Computed values

When substitutional Sb on the Ta site in amorphous Ta$_{50}$N$_{32}$O$_{18}$ (site-averaged) is calculated with DFT-r2SCAN (remark: not checked against measurements; a learned potential made the glass; other atoms move most in some hops; some hops differ from the host atom's; only 2 sites gave a value; sites were chosen for an easy hop of the host's atom), the difference in vacancy-mediated diffusion activation energy from Ta self-diffusion, taken as barrier difference less vacancy binding energy is -0.42 eV.